DFT results

HSE06 hybrid DFT run on SrCu4Sn2(101) (I4/mcm), 11.2 Å film finished: work function = 3.87 eV
HSE06+D3 run on ScSe2 (P-1), atomically thin sheet, 3 layers finished: calculated smallest direct gap = 2.602 eV, hole mass (harmonic mean over directions) = 1.174 m_e